zinc-blende aluminum arsenide [F-43m, no. 216], vacancy–tellurium defect pair (V_Al–Te_As), global-minimum configuration found for each charge state by HSE06 hybrid DFT (remark: the spin is unsure; not checked against measurements) → relaxation volume in charge state 0 2.1 Å3, minimum dE_f/dε over defect orientations for biaxial tensile strain in the (001) plane, charge state 0 -36 meV/%, (dE_f/dε_∥)_max over orientations, (001) biaxial strain, tension positive, q = 0 2 meV/%, dE_f/dε for uniaxial stress ∥ [110] (ε > 0 in tension, q = 0, min. over orientations) -35 meV/%, strain derivative of the defect formation energy for uniaxial stress along [110] (tensile strain positive), charge state 0, maximum over defect orientations 5 meV/%